DFT results

Formula & Case & Method & Remark & Relative energy of the upright or heaped isomer with respect to the flat-lying isomer [eV] \\
\hline
a 3-atom Sb cluster on Si(100)-(2×1), with one H on each dimer atom & unreacted with the surface & r²SCAN+rVV10 & this method missed its lab check; rests on an intact structure that is metastable against reacting with the surface; the flat form isn't level & -0.06 \\
a 4-atom Pt cluster on bare RuAl(110) & unreacted with the surface & r²SCAN+rVV10 & this method missed its lab check; a larger cell may hold a lower, longer shape; the program warned about an electronic state; the slab's magnetism may be an artefact & 1.60 \\
supported Rh6 cluster on low-cristobalite SiO$_{2}$(101) covered with OSiMe3 at 2.4 groups/nm² and OH at 2.4 groups/nm² & without surface reaction & HSE06+D3(BJ)//r²SCAN+rVV10 & the same calculation in r2SCAN+rVV10 missed its lab check; may include a change of the surface itself; an atom lies within the surface; rests on an intact structure that is metastable against reacting with the surface; the flat form isn't level & -2.20 \\
cluster of 4 tin atoms on the molybdenum (110) surface with half a monolayer of oxygen ordered (2×1) in threefold hollow sites & without surface reaction & DFT (PBEsol) & the same calculation in r2SCAN+rVV10 missed its lab check; a larger cell may hold a lower, longer shape & 0.52 \\